{"compound": "T′-phase Nd2CuO4", "method": "rev-vdW-DF2", "formation energy [eV/atom]": -2.74}
{"compound": "olivine-type Mg2GeSe4", "method": "vdW-DF3-opt2", "formation energy [eV/atom]": -0.84}